Calculated properties

We ran r2SCAN+rVV10 on NaSnP (space group P63mc, #186) and found that its average on-site force constant of Na is 26 N/m, its average on-site force constant of Sn is 129 N/m and its average on-site force constant of P is 130 N/m.
When C4H5LiO6 (space group P21, #4) is calculated with r2SCAN+rVV10, the average on-site force constant of Li is 76 N/m, the average on-site force constant of H is 237 N/m, the average on-site force constant of C is 843 N/m and the average on-site force constant of O is 483 N/m.
We ran r2SCAN on Ag2InBS4 (space group I-4) and found that its average on-site force constant of Ag is 45 N/m, its average on-site force constant of In is 154 N/m, its average on-site force constant of B is 203 N/m and its average on-site force constant of S is 164 N/m.
When conichalcite (CaCu(AsO4)(OH)) is calculated with r2SCAN, the average on-site force constant of Ca is 106 N/m, the average on-site force constant of Cu is 231 N/m, the average on-site force constant of H is 240 N/m, the average on-site force constant of As is 763 N/m and the average on-site force constant of O is 276 N/m.
We ran r2SCAN on K2PbCu(NO2)6 (space group Fmmm, #69) and found that its average on-site force constant of K is 13 N/m, its average on-site force constant of Pb is 88 N/m, its average on-site force constant of Cu is 140 N/m, its average on-site force constant of N is 657 N/m and its average on-site force constant of O is 352 N/m.
We ran r2SCAN on Cu2AlBSe4 (space group I-4, #82) and found that its average on-site force constant of Cu is 67 N/m, its average on-site force constant of Al is 173 N/m, its average on-site force constant of B is 178 N/m and its average on-site force constant of Se is 175 N/m.
When Pb3P4O13 (space group P-1, #2) is calculated with r2SCAN, the average on-site force constant of Pb is 83 N/m, the average on-site force constant of P is 986 N/m and the average on-site force constant of O is 344 N/m.
We ran r2SCAN on Pr3WO6(BO3) (space group P63, #173) and found that its average on-site force constant of Pr is 212 N/m, its average on-site force constant of W is 662 N/m, its average on-site force constant of B is 629 N/m and its average on-site force constant of O is 244 N/m.
We ran r2SCAN+rVV10 on Cs4USe5 (space group I4, #79) and found that its average on-site force constant of Cs is 31 N/m, its average on-site force constant of U is 290 N/m and its average on-site force constant of Se is 76 N/m.
When CuAuIn2S4 (space group Fmm2, #42) is calculated with r2SCAN, the average on-site force constant of Cu is 60 N/m, the average on-site force constant of Au is 102 N/m, the average on-site force constant of In is 139 N/m and the average on-site force constant of S is 139 N/m.
We ran r2SCAN+U on perovskite DyCrO3 and found that its average on-site force constant of Dy is 233 N/m, its average on-site force constant of Cr is 380 N/m and its average on-site force constant of O is 212 N/m.
We ran r2SCAN+rVV10 on Ba2Ag2AsP (space group P-6m2, #187) and found that its average on-site force constant of Ba is 66 N/m, its average on-site force constant of Ag is 65 N/m, its average on-site force constant of As is 96 N/m and its average on-site force constant of P is 78 N/m.
We ran r2SCAN+rVV10 on Ba3SeS2 (space group Immm, #71) and found that its average on-site force constant of Ba is 71 N/m, its average on-site force constant of Se is 66 N/m and its average on-site force constant of S is 58 N/m.
We ran r2SCAN+rVV10 on Ba2Sr2BiSbO (space group I4mm, #107) and found that its average on-site force constant of Ba is 53 N/m, its average on-site force constant of Sr is 82 N/m, its average on-site force constant of Bi is 63 N/m, its average on-site force constant of Sb is 66 N/m and its average on-site force constant of O is 69 N/m.
We ran r2SCAN on MgCd2O3 (space group Cmc21, #36) and found that its average on-site force constant of Mg is 211 N/m, its average on-site force constant of Cd is 147 N/m and its average on-site force constant of O is 173 N/m.
When LaInS3 (space group Pnma, #62) is calculated with r2SCAN, the average on-site force constant of La is 91 N/m, the average on-site force constant of In is 126 N/m and the average on-site force constant of S is 100 N/m.
When arsenopyrite-type RhP2 is calculated with r2SCAN, the average on-site force constant of Rh is 315 N/m and the average on-site force constant of P is 235 N/m.
When Ag3TaSe2S2 (space group Cmm2) is calculated with r2SCAN+rVV10, the average on-site force constant of Ag is 68 N/m, the average on-site force constant of Ta is 351 N/m, the average on-site force constant of Se is 137 N/m and the average on-site force constant of S is 155 N/m.